According to HSEsol, wurtzite CdS has a theoretical least direct gap of 2.12 eV, a density of 4.87 g/cm³ and an energy above competing phases of -414 meV/atom. Experiment gives it a band gap of 2.4 eV (295 K) and a density of 4.82 g/cm³ (hexagonal, 298 K).
According to DFT-HSE06, Bi2Se2S in P3m1 has a theoretical least direct gap of 1.25 eV.
According to DFT-HSE06, AcCl2F in C2/m has a theoretical least direct gap of 6.60 eV.
At the DFT-PBEsol level, Hg3(BO3)2 in C2/m shows a theoretical least direct gap of 1.86 eV.
According to DFT-r2SCAN, TaLi5O5 in I-4 has a theoretical least direct gap of 4.65 eV.
According to r2SCAN+D4, H-form P4O10 has a theoretical least direct gap of 6.57 eV.
At the DFT-HSE06 level, La2NaKO4 in I-4m2 shows a theoretical least direct gap of 5.00 eV.
According to DFT-HSE06, HfTlO2F in Pnma has a theoretical least direct gap of 2.79 eV.
According to DFT-HSE06, CrLiPO4 in Pnma has a theoretical least direct gap of 3.77 eV and a density of 3.42 g/cm³.
At the DFT-HSE06 level, TlAgOF2 in Pnma shows a theoretical least direct gap of 0.93 eV.
At the DFT-HSE06 level, RbPaSe3 in Pm-3m shows a theoretical least direct gap of 1.60 eV.
According to DFT-HSE06, In3SbAs2 in Imm2 has a theoretical least direct gap of 0.13 eV.
According to DFT-HSE06, Ba2PbTeO6 in R-3 has a theoretical least direct gap of 4.15 eV, a density of 7.24 g/cm³ and an energy above competing phases of -13 meV/atom.
According to DFT-HSE06, FeCuGe2N4 in Pc has a theoretical least direct gap of 2.21 eV and a density of 5.90 g/cm³.
According to DFT-HSE06, InRbH2 in Pnma has a theoretical least direct gap of 1.83 eV.
According to r2SCAN+U, CrAuF5 in C2/c has a theoretical least direct gap of 1.50 eV.
At the DFT-HSE06 level, Be2LiBO4 in Pmn2_1 shows a theoretical least direct gap of 9.85 eV.
According to DFT-r2SCAN, α-Zn2BaAs2 in Pnma has a theoretical least direct gap of 0.54 eV.
At the r2SCAN+rVV10 level, Si3B18As8S in P321 shows a theoretical least direct gap of 0.90 eV.
According to r2SCAN+rVV10, K11Rb3Br14 in Imm2 has a theoretical least direct gap of 3.27 eV.
According to DFT-HSE06, Li2NaF6 in C2/m has a theoretical least direct gap of 3.40 eV.
According to DFT-HSE06, NiF3 in R-3 has a theoretical least direct gap of 3.00 eV and a density of 4.29 g/cm³.
At the DFT-r2SCAN level, Na2Ni3P2O10H2 in C2/m shows a theoretical least direct gap of 2.89 eV.
At the DFT-r2SCAN level, KSbTe2 in R-3m shows a theoretical least direct gap of 1.40 eV.